Calculated properties

- Ni3Ag5Au4In4 (P-43m): MACE-MPA-0 (machine-learned potential) highest zone-centre vibration of the computed cell 178.8 cm⁻¹
- La4Pt6ZnHgSn8 (I-42m): PET-MAD-S 1.6 (machine-learned potential) highest zone-centre vibration of the computed cell 201.5 cm⁻¹
- CuCr2C (No. 59): DFT-PBEsol highest zone-centre vibration of the computed cell 731.7 cm⁻¹
- WCa2O3F4 (No. 9): PET-OMAD-S (machine-learned potential) highest zone-centre vibration of the computed cell 927.3 cm⁻¹
- Cd6Ru (No. 225): DFT-PBEsol highest zone-centre vibration of the computed cell 196.0 cm⁻¹, Poisson's ratio (Hill average) 0.323, longitudinal speed of sound in a polycrystal 3.881 km/s, transverse speed of sound in a polycrystal 1.984 km/s, elastic Debye temperature 243.6 K
- InAgSO (No. 10): DFT-PBEsol highest zone-centre vibration of the computed cell 490.1 cm⁻¹
- Zr4Ir3PtGa2Al2 (Imm2): PET-OMAD-S (machine-learned potential) highest zone-centre vibration of the computed cell 358.2 cm⁻¹
- AgMoCaSrO6 (No. 8): PET-OMat-S (machine-learned potential) highest zone-centre vibration of the computed cell 716.6 cm⁻¹
- Cu2Co2AlTa (No. 44): PET-OMat-S (machine-learned potential) highest zone-centre vibration of the computed cell 407.9 cm⁻¹
- BeMg3C2 (No. 224): PET-MAD-S 1.6 (machine-learned potential) highest zone-centre vibration of the computed cell 593.7 cm⁻¹
- Ni4Co2Fe3Mn (No. 25): MEAM (force field) highest zone-centre vibration of the computed cell 278.4 cm⁻¹, energy of mixing from MnFe5Ni4 and MnCo5Ni4 in the Pmmm structure -14.92 meV/atom
- Ca4Ag4Te4ICl3 (Cm): SevenNet-l3i5+D3(BJ) (machine-learned potential) highest zone-centre vibration of the computed cell 217.8 cm⁻¹
- rock-salt LaAs (No. 225): rVV10 highest zone-centre vibration of the computed cell 148.6 cm⁻¹
- Y3AlInN5 (Imm2): SevenNet-0 (machine-learned potential) highest zone-centre vibration of the computed cell 593.7 cm⁻¹
- SnZnMg2Se4 (No. 121): DFT-PBEsol highest zone-centre vibration of the computed cell 266.9 cm⁻¹
- ReRa2AgS5O (No. 107): PET-MAD-S 1.6 (machine-learned potential) highest zone-centre vibration of the computed cell 745.2 cm⁻¹, energy of mixing from AgRa2ReO6 and AgRa2ReS6 in the Fm-3m structure -18.93 meV/atom
- La4Te3S5 (No. 3): PET-OMAD-S (machine-learned potential) highest zone-centre vibration of the computed cell 247.1 cm⁻¹
- Fe2Sr2CaBa3O12 (No. 81): PET-OMat-S (machine-learned potential) highest zone-centre vibration of the computed cell 599.4 cm⁻¹
- Zn4Ga6AlIn5 (C2/m): MACE-MPA-0 (machine-learned potential) highest zone-centre vibration of the computed cell 146.0 cm⁻¹
- BiAg2SbO2S2 (No. 74): SevenNet-l3i5+D3(BJ) (machine-learned potential) highest zone-centre vibration of the computed cell 485.6 cm⁻¹
- BiSbSi2O7 (No. 5): SevenNet-0+D3(BJ) (machine-learned potential) highest zone-centre vibration of the computed cell 1012 cm⁻¹
- Rb2GeClIBr2 (No. 71): PET-MAD-S 1.6 (machine-learned potential) highest zone-centre vibration of the computed cell 122.7 cm⁻¹
- TiSb2P2 (No. 38): SevenNet-0 (machine-learned potential) (remark: doubtful: it relaxed to a cell whose proportions differ from the given one's by over 8%) highest zone-centre vibration of the computed cell 325.6 cm⁻¹
- Al9AgCu2Ti3 (No. 146): EAM (force field) highest zone-centre vibration of the computed cell 292.5 cm⁻¹, energy of mixing from TiCuAl3 and TiAgAl3 in the P3m1 structure 6.769 meV/atom
- TeSeO4 (C2221): MACE-MPA-0 (machine-learned potential) highest zone-centre vibration of the computed cell 741.6 cm⁻¹
- W4ZrHfO16 (No. 12): PET-MAD-S 1.6+D3(BJ) (machine-learned potential) (remark: doubtful: it relaxed to a cell whose proportions differ from the given one's by over 8%) highest zone-centre vibration of the computed cell 1026 cm⁻¹, energy of mixing from ZrW2O8 and HfW2O8 in the C2/m structure -0.013 meV/atom
- HgSn3Zn2Mg2Te8 (No. 5): PET-OMAD-S (machine-learned potential) highest zone-centre vibration of the computed cell 234.6 cm⁻¹
- TaBa3N3 (No. 63): PET-MAD-S 1.6+D3(BJ) (machine-learned potential) highest zone-centre vibration of the computed cell 735.0 cm⁻¹
- Au4NiCoMg6 (No. 139): EAM (force field) (remark: doubtful: it relaxed to a cell whose proportions differ from the given one's by over 8%) highest zone-centre vibration of the computed cell 368.8 cm⁻¹
- BiSn2SbSe4S (No. 8): PET-OMAD-S+D3(BJ) (machine-learned potential) highest zone-centre vibration of the computed cell 202.2 cm⁻¹
- Nb3Ta2TiGe3 (No. 146): DFT-PBEsol highest zone-centre vibration of the computed cell 279.6 cm⁻¹
- WMoO6 (No. 99): DFT (LDA) highest zone-centre vibration of the computed cell 1039 cm⁻¹